First-principles data

Within r2SCAN+rVV10, the RuAl(110)/w-AlN(0001)/RuAl(110) heterostructure under short-circuit boundary conditions (8 cation planes thick, CsCl-type RuAl strained to fit the film, abrupt single-domain model, polarized from bottom to top, with one N vacancy in the outermost layer at the top interface, one per 83 Å², neutral cell) (remark: not checked against measurements; the electrode is strained by up to 6.2%; an electrode reconstructed) is found to have a vacancy–Ru NN distance in the optimized structure of 2.41 Å and a vacancy–Al NN distance in the optimized structure of 1.98 Å.